{"formula": "AlN", "case": "nitrogen self-interstitial next to yttrium replacing aluminum (N_i–Y_Al), charge 0, spin 1/2, about Cs symmetry, nucleus: Al with 4 N at 1.90 to 1.92 Å, 2.96 Å from the atom with the most spin", "xc": "HSE06", "aluminum-27 nuclear quadrupole coupling eQV_zz/h [MHz]": 2.18, "quadrupole asymmetry parameter": 0.89, "site spin magnetisation (Voronoi-cell integration) [electrons]": -0.002}